Task: estimate the r2SCAN+rVV10 with HSE06 band edges result for Ca substituting for Al in tetragonal gallium aluminum antimonide GaAlSb2 (P-4m2) (ordered compound, μi set to the pure elements) (remark: not checked against measurements).
Answer: ΔHf (EF = E_VBM + Eg/2) 0.34 eV and thermodynamically stable charge state at EF = E_VBM + Eg/2 -1 e

Q: What does rev-vdW-DF2 with HSE06 band edges give for Gd substituting for Al in tetragonal indium aluminum phosphide InAlP2 (P-4m2) (Δμi = 0 for all elements, relative to the elemental phases) (remark: not converged with the cell's size; the guest's 4f shell is frozen; not checked against measurements)?
A: The ΔHf (EF = E_VBM + Eg/2) is -0.01 eV and the thermodynamically stable charge state at EF = E_VBM + Eg/2 is 0.00 e.

Q: What does r2SCAN with HSE06 band edges give for Cd substituting for Hf in hafnium zirconium oxide HfZrO4 (Cmmm) (Δμi = 0 for all elements, relative to the elemental phases) (remark: not checked against measurements)?
A: The ΔHf (EF = E_VBM + Eg/2) is 7.77 eV and the thermodynamically stable charge state at EF = E_VBM + Eg/2 is -2 e.

Task: estimate the DFT-HSE06 result for K substituting for In in cubic indium aluminum arsenide In3AlAs4 (P-43m) (ordered compound, μi set to the pure elements) (remark: not checked against measurements).
Answer: ΔHf (EF = E_VBM + Eg/2) 2.93 eV, thermodynamically stable charge state at EF = E_VBM + Eg/2 0.00 e, formation energy (charge 0, Fermi level at VBM) 2.93 eV, formation energy (charge -1, Fermi level at VBM) 3.50 eV and formation energy (charge -2, Fermi level at VBM) 4.24 eV

Q: What does rev-vdW-DF2 with HSE06 band edges give for Au on Al's site in Ga3AlP4 (P-43m) (an ordered alloy, with the pure elements as reservoirs) (remark: not checked against measurements)?
A: The ΔHf (EF = E_VBM + Eg/2) is 2.61 eV and the thermodynamically stable charge state at EF = E_VBM + Eg/2 is -1 e.

Q: What does r2SCAN with HSE06 band edges give for interstitial Co in cubic indium aluminum arsenide InAl3As4 (P-43m) (ordered compound, μi set to the pure elements) (remark: a lower state may be missing; not checked against measurements)?
A: The ΔHf (EF = E_VBM + Eg/2) is 1.75 eV and the thermodynamically stable charge state at EF = E_VBM + Eg/2 is 1 e.

Q: What does rev-vdW-DF2 with HSE06 band edges give for Fe substituting for Ga in cubic gallium aluminum phosphide GaAl3P4 (P-43m) (ordered compound, μi set to the pure elements) (remark: not checked against measurements)?
A: The ΔHf (EF = E_VBM + Eg/2) is 1.89 eV and the thermodynamically stable charge state at EF = E_VBM + Eg/2 is 0.00 e.

Task: estimate the DFT-HSE06 result for interstitial Mn in rhombohedral MoS2 (Δμi = 0 for all elements, relative to the elemental phases) (remark: a lower state may be missing; a hybrid suits this metal reservoir poorly; not checked against measurements).
Answer: ΔHf (EF = E_VBM + Eg/2) 0.17 eV, thermodynamically stable charge state at EF = E_VBM + Eg/2 2 e, formation energy (charge +2, Fermi level at VBM) -1.13 eV, formation energy (charge +1, Fermi level at VBM) -0.18 eV and formation energy (charge 0, Fermi level at VBM) 1.04 eV

Q: What does rev-vdW-DF2 with HSE06 band edges give for Zr on Sn's site in Zn2SnO4 (P4122) (with the pure elements as reservoirs) (remark: not checked against measurements)?
A: The ΔHf (EF = E_VBM + Eg/2) is -4.70 eV and the thermodynamically stable charge state at EF = E_VBM + Eg/2 is 0.00 e.

Task: estimate the rev-vdW-DF2 with HSE06 band edges result for Co on Mg's site in Mg3CdTe4 (P-43m) (an ordered alloy, with the pure elements as reservoirs) (remark: not checked against measurements).
Answer: ΔHf (EF = E_VBM + Eg/2) 2.70 eV and thermodynamically stable charge state at EF = E_VBM + Eg/2 0.00 e

Q: What does rev-vdW-DF2 with HSE06 band edges give for W on Si's site in ZrSiO4 (I41/amd) (with the pure elements as reservoirs) (remark: not checked against measurements)?
A: The ΔHf (EF = E_VBM + Eg/2) is 4.71 eV and the thermodynamically stable charge state at EF = E_VBM + Eg/2 is 2 e.

Q: What does rev-vdW-DF2 with HSE06 band edges give for interstitial Fe in 2H-MoSe2 (P6_3/mmc) (Δμi = 0 for all elements, relative to the elemental phases) (remark: a lower state may be missing; not checked against measurements)?
A: The ΔHf (EF = E_VBM + Eg/2) is 2.33 eV and the thermodynamically stable charge state at EF = E_VBM + Eg/2 is 0.00 e.

Task: estimate the r2SCAN with HSE06 band edges result for interstitial Au in cubic BAs (F-43m) (with the pure elements as reservoirs) (remark: a lower state may be missing; not checked against measurements).
Answer: ΔHf (EF = E_VBM + Eg/2) 7.45 eV and thermodynamically stable charge state at EF = E_VBM + Eg/2 1 e

Task: estimate the r2SCAN with HSE06 band edges result for Ce substituting for Ta in ferroelectric SrBi2Ta2O9 (Δμi = 0 for all elements, relative to the elemental phases) (remark: not checked against measurements).
Answer: ΔHf (EF = E_VBM + Eg/2) 1.46 eV and thermodynamically stable charge state at EF = E_VBM + Eg/2 -1 e

Q: What does rev-vdW-DF2 with HSE06 band edges give for Fe substituting for Hf in monoclinic HfO2 (Δμi = 0 for all elements, relative to the elemental phases) (remark: not checked against measurements)?
A: The ΔHf (EF = E_VBM + Eg/2) is 7.27 eV and the thermodynamically stable charge state at EF = E_VBM + Eg/2 is -1 e.

Q: What does r2SCAN+rVV10 with HSE06 band edges give for Pd substituting for As in monoclinic As2Se3 (C2/m) (at the 4i position with 3 Se nearest neighbours, average bond length 2.47 Å, with elemental reservoirs) (remark: not checked against measurements)?
A: The ΔHf (EF = E_VBM + Eg/2) is 0.33 eV and the thermodynamically stable charge state at EF = E_VBM + Eg/2 is -1 e.

Task: estimate the DFT-HSE06 result for interstitial Pt in zinc-blende BN (Δμi = 0 for all elements, relative to the elemental phases) (remark: a lower state may be missing; the guest may have taken a host atom's site; not converged with the cell's size; a hybrid suits this metal reservoir poorly; not checked against measurements).
Answer: ΔHf (EF = E_VBM + Eg/2) 18.96 eV, thermodynamically stable charge state at EF = E_VBM + Eg/2 0.00 e, formation energy (charge +1, Fermi level at VBM) 16.31 eV, formation energy (charge 0, Fermi level at VBM) 18.96 eV and formation energy (charge -1, Fermi level at VBM) 22.57 eV

Q: What does rev-vdW-DF2 with HSE06 band edges give for O substituting for Te in rhombohedral Bi3SbTe6 (R-3m) (ordered alloy, Wyckoff 6c, site coordination 3 Bi, d_avg = 3.07 Å, all Δμ = 0 vs. the pure elements) (remark: a lower state may be missing; not checked against measurements)?
A: The ΔHf (EF = E_VBM + Eg/2) is -0.73 eV and the thermodynamically stable charge state at EF = E_VBM + Eg/2 is 0.00 e.

Task: estimate the DFT-HSE06 result for Bi on Cd's site in wurtzite CdS (P63mc) (with the pure elements as reservoirs) (remark: not checked against measurements).
Answer: ΔHf (EF = E_VBM + Eg/2) 1.44 eV, thermodynamically stable charge state at EF = E_VBM + Eg/2 1 e and formation energy (charge +1, Fermi level at VBM) 0.33 eV

Q: What does r2SCAN with HSE06 band edges give for Na substituting for Nb in B-Nb2O5 (C2/c) (Δμi = 0 for all elements, relative to the elemental phases) (remark: not checked against measurements)?
A: The ΔHf (EF = E_VBM + Eg/2) is 9.04 eV and the thermodynamically stable charge state at EF = E_VBM + Eg/2 is -4 e.

Q: What does r2SCAN with HSE06 band edges give for interstitial N in rhombohedral BaTiO3 (Δμi = 0 for all elements, relative to the elemental phases) (remark: a lower state may be missing; not checked against measurements)?
A: The ΔHf (EF = E_VBM + Eg/2) is 4.61 eV and the thermodynamically stable charge state at EF = E_VBM + Eg/2 is 0.00 e.

Q: What does rev-vdW-DF2 with HSE06 band edges give for interstitial Na in cubic Al4Sb3As (P-43m) (ordered compound, μi set to the pure elements) (remark: a lower state may be missing; not checked against measurements)?
A: The ΔHf (EF = E_VBM + Eg/2) is 0.10 eV and the thermodynamically stable charge state at EF = E_VBM + Eg/2 is 1 e.

Q: What does rev-vdW-DF2 with HSE06 band edges give for interstitial Ar in monoclinic tungsten oxide WO3 (P2_1/c) (Δμi = 0 for all elements, relative to the elemental phases) (remark: a lower state may be missing; not checked against measurements)?
A: The ΔHf (EF = E_VBM + Eg/2) is 2.37 eV and the thermodynamically stable charge state at EF = E_VBM + Eg/2 is 0.00 e.

Q: What does DFT-HSE06 give for Rh substituting for Y in rhombohedral YOF (Δμi = 0 for all elements, relative to the elemental phases) (remark: a hybrid suits this metal reservoir poorly; not checked against measurements)?
A: The ΔHf (EF = E_VBM + Eg/2) is 9.22 eV, the thermodynamically stable charge state at EF = E_VBM + Eg/2 is -1 e, the formation energy (charge +3, Fermi level at VBM) is 5.85 eV, the formation energy (charge +2, Fermi level at VBM) is 6.00 eV, the formation energy (charge +1, Fermi level at VBM) is 7.71 eV and the formation energy (charge 0, Fermi level at VBM) is 9.83 eV.